{"compound": "Mo-Ag-Ni compound MoAgNi2", "space_group": "I-4m2, #119", "method": "r2SCAN", "resistivity–mean free path product in the basal plane [10⁻¹⁶ Ω m²]": 9.449, "ρλ figure of merit for c-axis transport [10⁻¹⁶ Ω m²]": 29.31}